First-principles data

Q: What does HSE06-D3(BJ)//r²SCAN+rVV10 with a CCSD(T) cluster correction give for the etch step (*O)2SiF2 + HF(g) → (*O)SiF3 + *OH (HF breaking the Si-O back bond; once the site has reacted with 1 HF) on amorphous SiO<sub>2</sub> with 1.4 × 10¹⁴ free OH groups/cm² (at the silicon atom that originally has 1.58 and 1.58 Å Si-F bonds and 1.59 and 1.60 Å Si-O bonds, losing the 1.60 Å bond, 1.45 nm² per cell) (remark: r2SCAN+rVV10 missed its lab check on barriers; one patch of a glass that a learned potential made; one site of one small amorphous model; the surface is metastable, as it has a lower form)?
A: The forward barrier from the adsorbed state is 1.13 eV, the energy of the transition state with respect to the infinitely separated reactants is 0.71 eV and the reverse barrier is 1.05 eV.